{"compound": "PtPdNb6", "space_group": "I4/mmm, #139", "method": "r²SCAN", "electric field gradient Vzz at Pt [×10²¹ V/m²]": -15.2, "asymmetry parameter of the electric field gradient at Pt": 0.00}
{"compound": "Rb2PbHgO4", "space_group": "C2", "method": "r²SCAN", "electric field gradient Vzz at Hg [×10²¹ V/m²]": -51.9, "asymmetry parameter of the electric field gradient at Hg": 0.01, "Hg quadrupolar coupling magnitude [MHz]": 486, "highest-frequency Hg NQR line [MHz]": 243}
{"compound": "Zn6Cu5Ir", "space_group": "Cmmm, #65", "method": "r²SCAN", "electric field gradient Vzz at Ir [×10²¹ V/m²]": -4.87, "asymmetry parameter of the electric field gradient at Ir": 0.04, "Ir quadrupolar coupling magnitude [MHz]": 96.2, "highest-frequency Ir NQR line [MHz]": 48.1}
{"compound": "Au5Ag6Pt", "space_group": "C2/m, #12", "method": "r²SCAN", "electric field gradient Vzz at Pt [×10²¹ V/m²]": 4.20, "asymmetry parameter of the electric field gradient at Pt": 0.21}
{"compound": "IrRuFe", "space_group": "Imm2, #44", "method": "r²SCAN", "electric field gradient Vzz at Ir [×10²¹ V/m²]": -4.52, "asymmetry parameter of the electric field gradient at Ir": 0.69, "Ir quadrupolar coupling magnitude [MHz]": 89.3, "highest-frequency Ir NQR line [MHz]": 48.1}
{"compound": "Hg2K2TeO6", "space_group": "C2/m, #12", "method": "r²SCAN", "electric field gradient Vzz at Hg [×10²¹ V/m²]": 30.5, "asymmetry parameter of the electric field gradient at Hg": 0.36}
{"compound": "CaLa6Mg2", "space_group": "C2/m", "method": "r²SCAN", "electric field gradient Vzz at Ca [×10²¹ V/m²]": 1.08, "asymmetry parameter of the electric field gradient at Ca": 0.47, "Ca quadrupolar coupling magnitude [MHz]": 1.06, "highest-frequency Ca NQR line [MHz]": 0.222, "electric field gradient Vzz at Mg [×10²¹ V/m²]": -0.16, "asymmetry parameter of the electric field gradient at Mg": 0.53}
{"compound": "SnZrIr2", "space_group": "P63/mmc, #194", "method": "r²SCAN", "electric field gradient Vzz at Ir [×10²¹ V/m²]": -22.6, "asymmetry parameter of the electric field gradient at Ir": 0.00}